HfN (P6₃/mmc, #194), initial space group P63/mmc; DFT-PBEsol; E_form: -1.95 eV/atom; vs measured: HfN (NaCl type, Fm-3m): formation enthalpy = -369.4 kJ/mol
NaCuI₂ (P4/mmm, #123); DFT (LDA); E_form: -0.84 eV/atom
ZnSiN₂ (R3m, #160); DFT (LDA); E_form: -0.97 eV/atom
AlInAu₂Sb₄ (P222, #16); DFT-PBEsol; E_form: 0.04 eV/atom
Na2HgSn (F-43m); DFT-r2SCAN; E_form: -0.26 eV/atom
RhMn (Pm3̄m, #221); MACE-MPA-0 (machine-learned potential); E_form: -0.23 eV/atom
TiWS₃Se (P3m1, #156); DFT-r2SCAN (remark: doubtful: it includes the strain energy of another functional's geometry); E_form: -1.03 eV/atom
Ge4SSe7 (C2); PET-OMat-S+D3(BJ) (machine-learned potential) (remark: doubtful: it relaxed to a cell whose proportions differ from the given one's by over 8%); E_form: -0.26 eV/atom
HfZr2GeO8 (Amm2); DFT-r2SCAN; E_form: -3.19 eV/atom
In8Se7S (P3m1); MACE-MPA-0+D3(BJ) (machine-learned potential); E_form: -0.51 eV/atom
Al₂AsSb (P4̄m2, #115); SCAN; E_form: -0.38 eV/atom
InSc₂F₉ (Cmmm, #65); PET-MAD-S 1.6 (machine-learned potential); E_form: -3.79 eV/atom